Relaxed structures from a DFT study of In on Hf's site near the interface of amorphous HfO2 on amorphous InGaZnO4

They can include metastable forms and reference structures, such as a clean host or a free molecule. Learned potentials proposed many of the starting structures, and made any amorphous part.

A periodic cell (Ga20Hf39In21O160Zn20, charge -1), relaxed in HSE06:
260
Lattice="11 0 0 0 11 0 0 0 26.3517" pbc="T T T"
O 7.881 1.073 0.059
O 6.049 8.421 0.114
In 1.715 9.329 0.237
O 4.365 5.737 0.43
O 5.183 0.099 0.474
Ga 0.869 4.341 0.718
O 3.426 8.289 0.663
In 9.546 2.148 0.891
O 10.396 5.62 0.888
Zn 5.228 2.037 1.001
O 0.188 7.985 1.123
O 7.662 9.794 1.516
Zn 6.968 7.487 1.587
O 7.185 5.419 1.685
In 4.84 9.569 1.803
In 1.882 1.044 1.907
In 9.7 9.544 1.864
O 0.741 10.303 1.855
O 0.775 2.853 1.995
O 1.845 5.378 1.977
Zn 7.268 0.605 2.057
O 3.645 2.153 2.203
Ga 9 5.517 2.219
In 3.633 6.612 2.193
O 8.772 7.45 2.314
O 6.606 2.425 2.374
Ga 0.643 6.771 2.455
O 9.239 3.676 2.629
O 9.252 0.896 2.664
O 5.348 7.755 2.778
O 3.206 10.447 2.812
Zn 2.947 3.783 2.898
Zn 6.194 4.221 2.922
O 1.976 7.832 3.107
O 5.854 10.847 3.387
O 4.497 4.897 3.464
O 10.462 5.933 3.631
Ga 1.638 9.623 3.564
Zn 4.236 0.93 3.705
Zn 8.157 2.455 3.837
In 0.101 3.854 3.791
O 10.282 9.299 3.922
O 1.221 0.607 4.097
O 7.653 5.993 4.535
In 9.105 7.6 4.518
In 10.194 0.371 4.595
O 1.989 4.021 4.583
In 5.783 7.19 4.745
Ga 6.84 10.38 4.838
O 3.675 6.846 4.939
O 6.779 3.281 5.026
O 7.277 8.649 4.974
O 8.176 0.664 5.235
O 10.211 2.641 5.19
O 3.744 1.694 5.397
O 2.068 9.437 5.416
In 3.622 4.852 5.548
Ga 7.254 4.819 5.896
In 2.021 0.608 6.09
Zn 5.438 2.152 6.062
Ga 2.998 8.027 6.124
O 5.97 0.083 6.314
O 5.632 5.621 6.3
O 9.909 7.491 6.46
O 10.963 10.733 6.492
O 4.749 8.472 6.712
Zn 0.375 8.783 6.774
Ga 10.637 3.041 6.943
Ga 7.74 0.961 7.089
O 0.07 4.755 7.426
O 8.332 4.882 7.391
O 1.81 7.419 7.362
Ga 4.873 10.142 7.465
O 1.003 1.912 7.593
O 3.29 4.515 7.56
Ga 9.759 6.084 7.588
O 6.482 2.237 7.694
Zn 5.541 6.963 7.734
O 3.127 10.692 7.698
O 9.199 2.155 7.764
Zn 1.741 5.609 8.106
O 8.459 10.573 8.057
In 10.392 0.367 8.433
O 7.181 7.28 8.682
O 0.587 9.515 8.829
In 7.798 3.447 8.926
O 5.758 10.415 9.015
Zn 2.023 2.254 9.164
Ga 4.201 4.529 9.259
O 4.502 6.43 9.26
O 10.249 6.653 9.328
In 7.549 9.19 9.264
Ga 2.368 9.978 9.259
Zn 5.499 1.383 9.455
O 3.933 2.676 9.531
O 6.109 4.476 9.974
O 3.635 8.894 10.002
O 2.395 5.391 10.103
Ga 10.894 8.318 10.079
O 2.131 0.454 10.27
O 7.178 1.944 10.286
O 10.094 0.891 10.389
In 6.324 6.593 10.55
O 8.993 3.946 10.608
Ga 3.152 7.127 10.566
O 9.264 9.008 10.584
Ga 9.618 5.67 10.781
O 1.367 2.755 10.94
O 1.395 7.903 11.061
O 6.47 8.767 11.06
Ga 4.907 9.823 11.116
O 5.01 0.653 11.279
In 8.34 0.675 11.385
Zn 0.639 0.564 11.562
In 3.369 1.835 11.572
Ga 1.715 4.41 11.643
O 8.175 6.432 11.592
Zn 6.816 3.364 11.692
O 10.989 5.175 11.889
O 4.551 6.71 11.862
O 3.504 3.907 12.131
In 9.9 3.235 12.478
In 8.615 8.448 12.542
O 0.233 9.895 12.538
O 4.249 9.4 12.788
O 7.963 2.171 12.893
Ga 4.471 5.21 12.899
Ga 1.058 8.289 12.99
O 8.049 10.499 13.008
O 6.213 4.526 13.129
O 10.787 1.532 13.178
O 2.634 0.985 13.311
O 10.379 7.45 13.348
O 1.985 6.635 13.385
Zn 5.539 8.262 13.527
O 1.16 3.875 13.568
Zn 7.781 5.797 13.706
O 7.253 7.63 13.809
O 9.405 4.595 13.991
Zn 10.326 10.699 13.978
Hf 0.258 5.706 14.134
Zn 3.247 10.26 14.158
Hf 1.442 2.094 14.464
Hf 7.439 0.965 14.627
O 4.308 5.446 14.717
O 1.795 8.893 14.721
O 5.667 2.246 15.065
In 3.039 7.09 15.283
O 4.765 8.24 15.331
Hf 5.716 4.224 15.398
O 8.989 10.894 15.379
O 0.672 0.322 15.523
O 8.444 2.362 15.722
O 7.376 5.211 15.666
O 6.118 10.845 15.745
O 2.886 2.594 15.833
O 0.105 2.799 15.923
O 1.629 5.569 15.852
O 10.205 6.027 15.906
O 3.366 10.731 16.061
Hf 9.202 4.286 16.192
Hf 4.533 1.255 16.516
Hf 10.014 1.168 16.576
Hf 1.325 9.708 16.703
Hf 5.839 9.041 16.783
O 7.52 8.044 16.941
O 10.797 8.267 17.129
O 2.378 7.873 17.209
O 5.428 4.3 17.341
Hf 1.773 3.389 17.442
Hf 0.617 6.418 17.417
O 10.883 4.343 17.655
O 10.462 10.609 17.824
O 5.107 7.428 17.946
O 5.85 1.481 18.046
O 8.32 4.627 17.965
Hf 9.044 8.758 18.136
O 3.479 2.308 18.247
Hf 6.742 6.118 18.152
O 9.335 1.983 18.303
O 2.246 10.284 18.352
O 5.083 9.941 18.528
O 1.045 2.012 18.639
O 2.108 5.152 18.568
O 7.947 10.399 18.57
Hf 3.524 8.514 19.001
Hf 5.216 3.226 19.143
O 8.126 7.191 19.207
Hf 9.827 3.782 19.297
O 10.593 6.14 19.321
Hf 9.655 0.416 19.64
Hf 6.295 0.254 19.737
Hf 2.546 0.866 19.656
O 5.837 5.302 19.707
O 1.662 7.786 19.73
O 9.979 8.966 19.979
O 6.83 2.516 20.174
O 4.546 1.283 20.367
Hf 1.37 5.775 20.364
O 8.641 4.781 20.548
O 0.507 0.192 20.609
O 2.972 9.938 20.622
O 0.412 4.04 20.734
O 4.248 7.607 20.668
O 9.693 2.202 20.752
O 4.172 3.836 20.792
O 8.093 0.175 20.925
Hf 9.258 6.695 20.903
Hf 0.8 9.14 21.037
O 2.266 2.005 21.38
O 5.979 9.924 21.447
Hf 4.665 5.731 21.581
Hf 7.516 3.563 21.732
O 0.151 7.034 21.759
Hf 0.375 2.239 21.858
O 7.913 7.833 21.87
O 2.539 5.93 21.983
Hf 4.174 9.228 22.238
Hf 4.117 2.336 22.308
O 6.502 5.224 22.286
Hf 7.89 9.784 22.387
O 2.071 8.693 22.613
O 10.059 9.567 22.58
O 4.031 0.232 22.841
O 6.153 2.437 22.887
O 8.941 5.643 22.87
O 5.083 7.395 23.093
O 8.701 2.903 23.241
O 4.14 4.289 23.209
Hf 1.528 6.962 23.433
O 0.597 0.822 23.455
O 0.387 3.389 23.526
Hf 7.242 6.734 23.559
O 8.5 0.126 24.018
O 7.244 8.775 24.116
O 3.245 2.117 24.294
Hf 9.684 4.423 24.332
Hf 10.389 10.424 24.37
O 3.961 9.276 24.504
O 6.112 0.324 24.58
Hf 7.31 2 24.564
O 0.092 6.027 24.593
O 2.952 6.349 24.695
Hf 4.117 0.246 24.862
O 5.886 5.856 24.89
O 0.609 8.644 24.896
Hf 1.191 2.072 24.994
Hf 3.987 4.369 25.167
O 8.487 6.372 25.263
Hf 4.573 7.433 25.308
O 8.223 3.618 25.58
O 5.546 3.093 25.745
Hf 7.273 10.035 25.782
O 10.791 0.816 25.922
O 10.727 3.347 25.938
Hf 10.155 7.283 25.854
O 9.299 9.256 25.889
O 2.245 3.701 25.997
O 2.373 0.382 26.119
Zn 6.835 4.819 26.237

A periodic cell (Ga20Hf39In21O160Zn20, net moment 1 μB), relaxed in HSE06:
260
Lattice="11 0 0 0 11 0 0 0 26.3517" pbc="T T T"
O 7.92 1.053 0.069
O 6.058 8.379 0.092
In 1.712 9.282 0.263
O 4.353 5.706 0.406
O 5.191 0.064 0.471
Ga 0.815 4.298 0.706
O 3.441 8.265 0.651
O 10.321 5.539 0.821
Zn 5.222 2 1.032
In 9.606 2.046 0.971
O 0.198 7.905 1.122
O 7.652 9.76 1.504
Zn 6.972 7.458 1.578
O 7.176 5.385 1.681
In 4.838 9.552 1.818
In 1.87 1.002 1.917
O 1.817 5.345 1.935
In 9.682 9.473 1.898
O 0.725 10.246 1.857
O 0.713 2.79 1.963
Zn 7.276 0.563 2.09
O 3.62 2.127 2.197
Ga 8.99 5.476 2.222
In 3.631 6.582 2.17
O 8.771 7.415 2.304
O 6.59 2.366 2.419
Ga 0.661 6.74 2.488
O 9.217 3.623 2.644
O 9.256 0.796 2.688
O 5.348 7.725 2.745
O 3.189 10.435 2.798
Zn 2.925 3.768 2.85
Zn 6.22 4.178 2.947
O 2.002 7.8 3.104
O 4.498 4.878 3.4
O 5.842 10.797 3.405
O 10.456 5.894 3.615
Ga 1.63 9.591 3.558
Zn 4.243 0.917 3.71
In 0.078 3.796 3.798
Zn 8.15 2.428 3.897
O 10.293 9.23 3.946
O 1.161 0.604 4.075
O 1.974 4.022 4.535
O 7.678 5.957 4.537
In 10.165 0.292 4.637
In 9.122 7.55 4.574
In 5.804 7.158 4.692
O 3.687 6.82 4.943
Ga 6.807 10.357 4.884
O 7.28 8.628 4.993
O 6.776 3.284 5.067
O 8.152 0.665 5.237
O 10.18 2.639 5.234
O 3.729 1.692 5.388
In 3.678 4.793 5.449
O 2.092 9.467 5.373
Ga 7.281 4.818 5.941
In 1.979 0.621 6.035
Zn 5.403 2.189 6.099
Ga 2.976 8.04 6.066
O 5.94 0.12 6.335
O 5.641 5.622 6.279
O 9.878 7.457 6.547
O 10.957 10.653 6.549
O 4.699 8.559 6.663
Zn 0.302 8.73 6.944
Ga 10.617 3.089 6.978
Ga 7.721 1.042 7.073
O 3.28 4.385 7.447
O 1.835 7.463 7.387
Ga 4.769 10.216 7.437
O 0.988 1.916 7.548
O 8.297 4.917 7.479
O 0.001 4.795 7.568
Zn 5.546 7.065 7.587
O 3.017 10.74 7.696
O 9.18 2.196 7.79
O 6.461 2.264 7.754
Ga 9.677 6.15 7.798
Zn 1.752 5.571 7.89
O 8.391 10.639 8.04
In 10.339 0.363 8.437
O 7.123 7.38 8.623
Zn 2.2 2.134 8.981
In 7.846 3.47 9.01
Ga 4.297 4.477 9.019
O 5.622 10.438 9.037
O 4.449 6.445 9.065
O 0.408 9.474 9.07
In 7.428 9.278 9.213
Ga 2.209 9.932 9.184
Zn 5.593 1.414 9.502
O 9.986 6.818 9.542
O 3.996 2.669 9.59
O 6.05 4.498 9.778
O 2.448 5.317 9.895
O 3.547 8.874 9.868
O 2.263 0.384 10.281
O 10.118 1.083 10.345
Ga 3.11 7.075 10.287
O 7.236 1.94 10.391
In 6.17 6.568 10.359
Ga 10.665 8.412 10.574
O 8.966 9.402 10.676
O 1.48 2.689 10.756
O 8.834 4.089 10.848
Ga 4.748 9.863 10.936
O 1.481 7.746 11.04
Ga 9.42 5.867 11.055
O 6.229 8.75 11.081
Ga 1.634 4.4 11.232
O 5.061 0.593 11.356
In 8.455 0.595 11.392
Zn 0.678 0.838 11.406
In 3.412 1.77 11.53
O 7.741 6.453 11.632
Zn 7.097 3.349 11.796
O 0.066 5.123 11.796
O 4.359 6.655 11.77
O 10.018 7.434 12.281
O 0.431 10.01 12.266
In 8.048 8.547 12.439
O 3.008 3.927 12.53
Ga 1.847 8.878 12.453
O 3.611 9.394 12.656
In 10.022 3.324 12.782
Ga 4.344 5.151 12.802
O 8.307 2.143 12.947
O 6.001 4.326 13.036
O 8.016 10.562 13.133
O 0.38 1.753 13.21
Zn 4.985 8.066 13.362
O 3.002 1.216 13.482
Zn 7.355 5.915 13.599
Hf 0.033 6.15 13.729
O 9.163 5.046 13.783
O 6.802 7.752 13.839
O 2.069 6.636 13.927
O 0.647 4.208 14.028
O 1.293 7.866 13.965
Zn 0.041 10.914 13.987
Hf 2.028 2.772 14.281
Zn 3.26 10.458 14.453
O 4.447 5.599 14.58
Hf 7.89 0.931 14.691
O 6.235 2.233 15.12
O 4.398 8.452 15.183
O 1.403 10.233 15.199
O 9.684 0.284 15.338
Hf 5.592 4.125 15.333
O 9.01 2.669 15.602
O 3.697 3.01 15.636
O 7.183 5.305 15.557
O 10.467 6.18 15.696
O 6.68 10.779 15.843
In 3.415 6.769 15.944
O 1.225 2.174 16.008
Hf 9.098 4.639 15.964
O 4.095 10.77 16.17
O 2.037 5.219 16.309
Hf 4.953 1.424 16.541
Hf 5.655 9.204 16.621
Hf 10.406 1.641 16.746
Hf 1 9.586 16.995
O 7.252 7.984 17.059
O 2.073 7.81 17.204
O 10.811 4.068 17.295
O 5.519 4.241 17.339
O 10.527 8.156 17.313
Hf 2.087 3.462 17.448
Hf 0.596 6.29 17.424
O 4.737 7.317 17.63
O 8.344 4.895 17.781
O 10.621 10.863 17.774
Hf 6.669 6.092 18.046
O 6.037 1.473 18.154
O 3.593 2.266 18.176
O 9.27 2.013 18.336
Hf 8.802 8.645 18.269
O 2.32 10.293 18.284
O 5.182 9.785 18.573
O 7.967 10.414 18.626
O 1.046 2.206 18.711
O 2.028 5.099 18.749
Hf 3.481 8.534 19.047
Hf 5.3 3.23 19.23
Hf 9.988 3.742 19.247
O 10.557 5.974 19.236
O 8.011 7.13 19.316
Hf 9.639 0.394 19.64
O 5.75 5.331 19.642
Hf 2.565 0.873 19.663
Hf 6.323 0.185 19.818
O 1.596 7.823 19.762
O 9.957 9.123 19.925
O 6.835 2.519 20.29
O 4.556 1.262 20.351
O 8.601 4.632 20.369
Hf 1.327 5.809 20.464
O 0.551 0.192 20.574
O 4.236 7.598 20.633
O 3.018 9.962 20.602
O 9.75 2.176 20.733
O 4.173 3.809 20.802
O 0.359 4.078 20.84
Hf 9.198 6.48 20.921
O 8.099 0.166 20.985
Hf 0.713 9.169 21.09
O 2.291 1.994 21.391
O 6.011 9.849 21.471
Hf 4.651 5.712 21.576
O 0.06 7.003 21.744
Hf 7.625 3.547 21.81
Hf 0.395 2.217 21.89
O 8.027 7.752 21.92
O 2.536 5.949 22.019
O 6.497 5.21 22.215
Hf 4.15 2.324 22.336
Hf 4.17 9.217 22.258
Hf 7.93 9.719 22.413
O 2.056 8.687 22.59
O 10.11 9.543 22.57
O 4.071 0.217 22.843
O 8.879 5.383 22.76
O 6.195 2.459 22.933
O 5.077 7.356 23.066
O 4.135 4.273 23.21
O 8.807 2.751 23.273
O 0.607 0.778 23.456
Hf 1.515 6.973 23.48
O 0.441 3.353 23.555
Hf 7.211 6.678 23.551
O 8.517 0.033 24.037
O 7.214 8.726 24.099
O 3.264 2.091 24.305
Hf 9.69 4.355 24.363
Hf 10.41 10.379 24.406
O 3.971 9.248 24.478
O 6.13 0.295 24.589
Hf 7.356 1.949 24.578
O 0.069 5.988 24.555
O 2.927 6.349 24.705
Hf 4.134 0.217 24.881
O 5.872 5.823 24.878
O 0.619 8.587 24.899
Hf 1.203 2.018 25.006
O 8.514 6.338 25.138
Hf 3.957 4.329 25.175
Hf 4.578 7.406 25.31
O 8.143 3.644 25.499
O 5.498 3.077 25.792
Hf 7.279 9.992 25.784
O 10.821 0.729 25.932
O 10.68 3.25 25.931
Hf 10.144 7.231 25.852
O 9.299 9.189 25.883
O 2.204 3.674 25.99
O 2.385 0.334 26.114
Zn 6.746 4.749 26.267

A periodic cell (Ga20Hf39In21O160Zn20, net moment 1 μB), relaxed in HSE06:
260
Lattice="11 0 0 0 11 0 0 0 26.3517" pbc="T T T"
O 7.879 1.073 0.066
O 6.043 8.426 0.112
In 1.709 9.334 0.238
O 4.369 5.732 0.421
O 5.181 0.102 0.482
Ga 0.868 4.335 0.722
O 3.421 8.291 0.656
In 9.549 2.14 0.889
O 10.4 5.62 0.888
Zn 5.216 2.037 0.994
O 0.186 7.981 1.128
O 7.664 9.789 1.518
Zn 6.964 7.486 1.575
O 7.187 5.423 1.661
In 4.837 9.566 1.802
In 1.882 1.043 1.906
In 9.698 9.524 1.867
O 0.736 10.3 1.866
O 0.769 2.848 2.002
O 1.844 5.371 1.989
Zn 7.257 0.598 2.059
O 3.64 2.158 2.214
Ga 9 5.512 2.21
In 3.623 6.616 2.164
O 8.761 7.439 2.325
O 6.581 2.423 2.386
Ga 0.642 6.769 2.464
O 9.237 3.679 2.627
O 9.23 0.916 2.682
O 5.337 7.744 2.771
O 3.207 10.445 2.818
Zn 2.952 3.792 2.91
Zn 6.169 4.232 2.853
O 1.98 7.826 3.118
O 5.855 10.835 3.406
O 4.508 4.912 3.478
O 10.462 5.928 3.638
Ga 1.647 9.618 3.57
Zn 4.239 0.931 3.702
Zn 8.141 2.46 3.81
In 0.099 3.85 3.795
O 10.257 9.288 3.931
O 1.216 0.588 4.107
O 7.644 5.954 4.537
In 9.085 7.583 4.52
In 10.181 0.363 4.588
O 1.993 4.006 4.601
In 5.771 7.123 4.716
Ga 6.824 10.34 4.858
O 3.673 6.828 4.988
O 7.239 8.603 5
O 6.812 3.222 5.075
O 10.22 2.626 5.197
O 8.169 0.612 5.255
O 3.746 1.671 5.41
O 2.056 9.421 5.437
In 3.618 4.829 5.576
Ga 7.255 4.785 5.903
Zn 5.446 2.13 6.049
In 2.008 0.602 6.089
Ga 2.988 8.013 6.157
O 5.626 5.577 6.316
O 5.971 0.048 6.358
O 9.892 7.481 6.466
O 10.943 10.725 6.498
Zn 0.362 8.773 6.748
O 4.716 8.459 6.793
Ga 10.637 3.026 6.945
Ga 7.741 0.953 7.078
O 0.07 4.737 7.434
O 8.33 4.862 7.404
O 1.79 7.406 7.39
Ga 4.842 10.139 7.488
O 0.997 1.895 7.614
O 3.292 4.486 7.606
Ga 9.758 6.064 7.584
O 6.471 2.214 7.714
Zn 5.528 6.927 7.739
O 3.111 10.719 7.721
O 9.188 2.142 7.767
Zn 1.734 5.591 8.114
O 8.425 10.583 8.102
In 10.38 0.359 8.432
O 7.182 7.244 8.671
O 0.572 9.512 8.833
In 7.798 3.428 8.934
O 5.691 10.441 9.089
Zn 2.024 2.22 9.179
Ga 4.195 4.511 9.299
O 4.52 6.414 9.312
O 10.254 6.63 9.328
In 7.61 9.129 9.251
Ga 2.335 9.974 9.257
Zn 5.502 1.429 9.391
O 3.95 2.627 9.583
O 6.103 4.454 9.985
O 3.611 8.871 9.968
O 2.4 5.382 10.12
Ga 10.906 8.287 10.067
O 2.165 0.428 10.316
O 7.119 1.925 10.319
O 10.093 0.898 10.387
O 8.967 3.929 10.623
In 6.345 6.56 10.556
Ga 3.145 7.113 10.572
O 9.283 8.984 10.58
Ga 9.617 5.649 10.782
Ga 4.976 9.807 10.874
O 1.407 2.743 10.953
O 6.481 8.727 11.019
O 1.404 7.907 11.066
In 8.343 0.681 11.389
O 5.05 0.583 11.463
Zn 0.633 0.553 11.565
In 3.373 1.839 11.609
O 8.189 6.434 11.594
Zn 6.824 3.386 11.715
Ga 1.722 4.403 11.665
O 10.986 5.152 11.888
O 4.55 6.811 11.929
O 3.544 3.94 12.111
In 9.892 3.236 12.502
O 0.188 9.881 12.533
In 8.676 8.463 12.56
O 4.367 9.652 12.695
O 7.968 2.18 12.892
Ga 4.469 5.255 12.918
Ga 1.05 8.29 12.994
O 8.043 10.497 12.998
O 6.217 4.574 13.123
O 10.804 1.537 13.17
O 2.648 0.987 13.336
O 1.993 6.636 13.381
O 10.393 7.437 13.363
Zn 5.569 8.3 13.413
O 1.191 3.881 13.567
Zn 7.793 5.827 13.724
O 7.268 7.665 13.786
O 9.411 4.605 14
Zn 10.341 10.716 13.993
Hf 0.269 5.698 14.15
Zn 3.25 10.275 14.197
Hf 1.447 2.103 14.482
Hf 7.438 0.973 14.627
O 4.312 5.461 14.734
O 1.826 8.924 14.677
O 5.669 2.259 15.051
O 4.729 8.326 15.171
In 3.046 7.098 15.286
Hf 5.726 4.233 15.398
O 8.991 10.908 15.375
O 0.679 0.331 15.523
O 8.437 2.374 15.721
O 7.378 5.239 15.67
O 6.117 10.86 15.731
O 2.887 2.606 15.839
O 0.097 2.811 15.912
O 1.629 5.582 15.85
O 10.206 6.035 15.909
O 3.384 10.737 16.087
Hf 9.203 4.293 16.202
Hf 4.541 1.278 16.523
Hf 10.011 1.182 16.58
Hf 5.804 9.046 16.727
Hf 1.312 9.722 16.72
O 7.5 8.093 16.918
O 10.792 8.278 17.12
O 2.373 7.894 17.182
O 5.431 4.288 17.331
Hf 0.612 6.429 17.422
Hf 1.78 3.401 17.455
O 10.884 4.349 17.651
O 5.073 7.418 17.843
O 10.473 10.621 17.818
O 5.855 1.483 18.044
O 8.313 4.64 17.962
Hf 6.738 6.125 18.132
Hf 9.032 8.777 18.125
O 3.484 2.317 18.25
O 9.339 1.998 18.3
O 2.237 10.289 18.355
O 5.102 9.925 18.503
O 1.048 2.018 18.636
O 2.109 5.166 18.564
O 7.966 10.43 18.571
Hf 3.526 8.52 18.99
Hf 5.225 3.231 19.147
O 8.118 7.205 19.182
Hf 9.831 3.795 19.302
O 10.589 6.142 19.314
Hf 9.656 0.429 19.642
Hf 6.301 0.253 19.735
Hf 2.551 0.875 19.662
O 5.828 5.32 19.682
O 1.658 7.793 19.708
O 9.976 8.969 19.967
O 6.837 2.525 20.174
O 4.553 1.286 20.362
Hf 1.371 5.785 20.365
O 8.635 4.794 20.538
O 0.509 0.197 20.608
O 4.257 7.608 20.637
O 2.985 9.942 20.608
O 0.417 4.047 20.731
O 9.695 2.214 20.752
O 4.18 3.841 20.789
O 8.095 0.184 20.929
Hf 9.254 6.706 20.89
Hf 0.795 9.144 21.027
O 2.27 2.012 21.38
O 5.981 9.926 21.434
Hf 4.666 5.738 21.574
Hf 7.527 3.566 21.735
O 0.151 7.04 21.748
Hf 0.378 2.245 21.861
O 7.911 7.837 21.861
O 2.543 5.943 21.977
Hf 4.175 9.236 22.23
Hf 4.123 2.342 22.309
O 6.502 5.228 22.273
Hf 7.892 9.787 22.386
O 2.071 8.7 22.598
O 10.057 9.57 22.574
O 4.036 0.236 22.838
O 6.16 2.442 22.888
O 8.941 5.639 22.862
O 5.077 7.4 23.077
O 8.711 2.898 23.24
O 4.139 4.292 23.204
Hf 1.53 6.971 23.43
O 0.597 0.825 23.454
O 0.395 3.394 23.526
Hf 7.247 6.734 23.549
O 8.501 0.125 24.022
O 7.242 8.775 24.112
O 3.248 2.12 24.295
Hf 9.688 4.423 24.328
Hf 10.392 10.424 24.367
O 3.961 9.278 24.495
O 6.113 0.324 24.585
Hf 7.317 1.998 24.562
O 0.095 6.03 24.584
O 2.951 6.354 24.692
Hf 4.119 0.247 24.86
O 5.886 5.865 24.876
O 0.612 8.644 24.893
Hf 1.193 2.072 24.995
Hf 3.982 4.367 25.162
O 8.493 6.371 25.256
Hf 4.574 7.438 25.293
O 8.226 3.616 25.574
O 5.545 3.098 25.747
Hf 10.159 7.28 25.848
Hf 7.278 10.033 25.781
O 10.794 0.811 25.924
O 10.728 3.344 25.938
O 9.301 9.252 25.888
O 2.245 3.699 26.002
O 2.376 0.383 26.123
Zn 6.836 4.82 26.212
